| compound | case | theory | remark | result |
|---|---|---|---|---|
| amorphous SiO2 | one HCl molecule | r2SCAN on r2SCAN+rVV10 geometries | not checked against measurements; a learned potential made the glass | solution energy at the lowest site (from the free gas, negative if bound, median over 5 cells) -0.19 eV |
| organosilicate glass (SiCOH) with two methyl groups to three Si (modelled as Si27C18O45H54) | one He atom | r2SCAN+rVV10 | not checked against measurements; the glass is a bond-switching model | solution energy at the lowest site (from the free gas, negative if bound, median over 5 cells) -0.04 eV; solution energy at the lowest site with zero-point energy (from the free gas, negative if bound, median over 5 cells) -0.02 eV |
| glassy Al2O3 | one He atom | r2SCAN on r2SCAN+rVV10 geometries | not checked against measurements; a learned potential made the glass | solution energy at the lowest site (from the free gas, negative if bound, median over 5 cells) 0.17 eV |
| organosilicate glass (SiCOH) with 25% of its bridges as Si-CH2-Si (Si32C16O48H32 model) | one HF molecule | r2SCAN on r2SCAN+rVV10 geometries | not checked against measurements; the glass is a bond-switching model | solution energy at the lowest site (from the free gas, negative if bound, median over 5 cells) -0.47 eV |